| Formula | Space group | Case | Functional | Remark | Result |
|---|---|---|---|---|---|
| Th$_{4}$C$_{3}$N | No. 166 | - | DFT (r2SCAN) | - | bulk modulus B 147 GPa |
| CuGe4Te4 | P-43m | (310) surface | DFT (r2SCAN) | perhaps lowered by a distortion | surface energy σ 0.1 J m-2 |